First-principles data

Compound; Space group; Functional; Calculated electronic band gap [eV]
MnGaF5; C2/c; HSE06; 4.8
AgSbTe; C2/m; r2SCANh; 0.0